Within r2SCAN, the (010) surface of Mg5Rh6Si [Cmmm] (19.3 Å film) is found to have a surface energy of 1.6 J/m². the BaMgBi2(1 0 0) surface [P4/nmm] (9.3 Å slab) was studied in MACE-MPA-0 (machine-learned potential), where its surface energy equals 0.5 J/m². A (0001) slab of NiCu2Al2 (≈10-Å-thick layer with the outermost Al substituted by Mg, indices in the ordered crystal's lattice basis) was studied in HSE12s (remark: doubtful), where its work function equals 4.2 eV. Within HSE06, a gallium substitutional on aluminum in TiTaAl2 [P4/mmm] (1 in every 16 substituted) is found to have a density of states within about 0.4 eV of the Fermi level of 0.440 states/eV per atom.